Within MS-B86bl, silicon-III (applied [001]–[110] shear of +5.4%) is found to have an energy relative to the unstrained cell of 11.74 meV/atom and a shear stress of 3.810 GPa.
Within DFT (PBEsol), potassium tellurate [I4/mmm] is found to have a static dielectric constant of 14.4.
Within DFT (PBEsol), Bi2ScAlO6 [R3] (under biaxial strain of -0.75% in the (0001) plane) is found to have an energy relative to the unstrained cell of 1.459 meV/atom and a mean in-plane stress, positive in tension of -2.570 GPa.
ScCuSe2 [C2/m] was studied in HSE06 hybrid DFT, where its lattice constant a equals 14.46 Å, its lattice constant b equals 3.905 Å, its lattice constant c equals 6.730 Å, its density equals 5.252 g/cm³, its mean distance to the nearest neighbour equals 2.502 Å and its β of the conventional cell equals 117.5 °. Experimentally, ScCuSe2 (trigonal, P-3) has a density of 5.39 g/cm³ (X-ray).
Within DD-r2SCANH, silicon tetrafluoride [I-43m] (P = 6 GPa) is found to have a calculated smallest direct gap of 15.85 eV.
vanadium monoxide [P-62m] was studied in BLYP, where its density of states within about 0.2 eV of the Fermi level equals 0.963 states/eV per atom, its spin polarisation near the Fermi level equals 55.00 % and its largest spin moment on one atom equals 0.860 μB.
RhCuAl4 [R-3m] was studied in DFT (PBEsol), where its volume equals 16.1 Å³/atom.
Within HSE06 hybrid DFT, Ga4Al2N4SbP [Cm] is found to have a volume of 14.6 Å³/atom.
InAlN2 [Pmc21] (-0.8% biaxial strain in the (010) plane) was studied in DFT (PBEsol), where its calculated band gap equals 1.38 eV. In the lab, Al0.5In0.5N (alloy, wurtzite, P63mc) shows an optical gap of 2.56 eV (film, sputtered on sapphire, degenerate n-type 10^20-10^21 cm-3, Burstein-Moss shifted).
Cs6OTe2 [Fm-3m] was studied in DFT (PBEsol), where its hole mass (harmonic mean over directions) equals 0.523 m_e, its shear modulus (Hill average) equals 8.79 GPa, its Young's modulus (Hill average) equals 21.61 GPa, its elastic constant C11 equals 24.43 GPa and its elastic constant C12 equals 7.76 GPa.
Within DFT (PBEsol), Rb3O4F [I4/mmm] (remark: without LO-TO splitting) is found to have a highest zone-center phonon frequency of 1202 cm-1.
Within DFT-LDA, CaGeTe2 [R-3m] (P = 4 GPa) is found to have a calculated smallest direct gap of 1.331 eV.